{"formula": "surface reaction IrCl3(ads) + AlH2(ads) → AlH2Cl(ads) + IrCl2(ads) on Ir(111)", "xc": "harmonic transition-state theory on rev-vdW-DF2", "remark": "this method missed its lab check on barriers; a bond is so stretched that an adsorbate may be little more than its pieces; no saddle, as the path falls straight to the products", "base-10 logarithm of the per-site forward rate constant in s⁻¹ at 200 °C and unit coverages": 10.3, "base-10 logarithm of the per-site forward rate constant in s⁻¹ at 300 °C and unit coverages": 10.9, "base-10 logarithm of the per-site forward rate constant in s⁻¹ at 400 °C and unit coverages": 11.2, "log10 of the reverse rate constant in s⁻¹ at 300 °C, per site at unit coverages": -1.9}